Calculated properties

With AM05, we obtain for Pd substituting for Li (3-fold site) in Li2O in Pnma (12.5% Pd) a cell spin magnetic moment of 1 μ_B and a maximum local spin moment of 0.600 μ_B.
Calculations on a rhombohedral RuCo3Cu(11-20) slab in R3m (7.6 Å thick film) with r2SCAN yield a magnetization M of 1.17 μB per atom.